First-principles data

When Cl on O's site in amorphous InGaZnO4 (cooled at 270 K/ps) (at an O site originally bonded to Zn at 1.87 Å, Zn at 1.98 Å, In at 2.08 Å, In at 2.22 Å) is calculated with DD-PBE0 (remark: a learned potential made the glass; not checked against measurements; one site in one model; includes a lasting rearrangement of the glass), the transition level below conduction band (+1/-1) is 0.08 eV.